Computed values

1. AuSnBi [F-43m]: RPA@r²SCAN formation energy 0.02 eV atom⁻¹
2. hexagonal LaIrZn [P-6m2, No. 187]: rev-vdW-DF2 formation energy -0.49 eV atom⁻¹
3. orthorhombic FeB2 [Pmmn, No. 59]: DFT (PBEsol) formation energy -0.34 eV atom⁻¹
4. tetragonal CsNa2CuO2 [I4/mmm, No. 139]: DFT (r2SCAN) formation energy -1.21 eV atom⁻¹
5. orthorhombic Hf2ZrTa3Mn6 [Cmmm, No. 65]: r²SCAN+rVV10 formation energy -0.08 eV atom⁻¹
6. AgScTe2 [P-4m2]: PET-OMat-S (machine-learned potential) formation energy -0.67 eV atom⁻¹
7. Ru4Al3Ge [Im-3m]: hybrid DFT (HSE06) (remark: doubtful: it includes the strain energy of another functional's geometry) formation energy -0.79 eV atom⁻¹
8. tetragonal ordered NaLiS0.5Se0.5 [P4mm, No. 99]: hybrid DFT (HSE06) formation energy -1.30 eV atom⁻¹
9. SrMg3Cu2 [P6/mmm]: hybrid DFT (HSE06) (remark: doubtful: it includes the strain energy of another functional's geometry) formation energy -0.05 eV atom⁻¹
10. rhombohedral In2BiS [R-3m, No. 166]: DFT (LDA) formation energy -0.21 eV atom⁻¹
11. rhombohedral ZnSnSe3 [R-3, No. 148]: DFT (LDA) formation energy -0.37 eV atom⁻¹
12. LiZrPdAl [F-43m]: DFT (PBEsol) formation energy -0.65 eV atom⁻¹
13. ScTiPt4Al2 [P4/mmm]: BLYP formation energy -1.08 eV atom⁻¹
14. orthorhombic ordered Mg0.2Zn0.8S0.6Te0.4 [Imm2, No. 44]: vdW-DF-C09 formation energy -0.72 eV atom⁻¹
15. rhombohedral LaCoH6 [R-3m, No. 166]: SevenNet-l3i5 (machine-learned potential) formation energy -0.35 eV atom⁻¹
16. rhombohedral ordered Mg0.25Cd0.25Zn0.5O [R3m, No. 160]: r²SCAN+rVV10 (remark: doubtful: it includes the strain energy of another functional's geometry) formation energy -1.81 eV atom⁻¹
17. KLaSrF6 [P3]: hybrid DFT (HSE06) formation energy -3.94 eV atom⁻¹
18. orthorhombic HfTi2FeOs2Al6 [Imm2, No. 44]: LAK (remark: doubtful: it includes the strain energy of another functional's geometry) formation energy -0.44 eV atom⁻¹
19. Rb2AgAuS2 [P-6m2]: PET-MAD-S 1.6+D3(BJ) (machine-learned potential) formation energy -0.79 eV atom⁻¹
20. monoclinic RuPSe [P2_1/c, No. 14]: PET-OMat-S (machine-learned potential) formation energy -0.45 eV atom⁻¹
21. RbK3Cu4O4 [Imm2]: r²SCAN+D4 formation energy -1.04 eV atom⁻¹
22. CuScGeS4 [I-4]: DFT (r2SCAN) formation energy -0.96 eV atom⁻¹
23. cubic SrCaZnGa [F-43m, No. 216]: OFR2 formation energy -0.29 eV atom⁻¹
24. InGaPSb [P2221]: DFT (r2SCAN) formation energy -0.26 eV atom⁻¹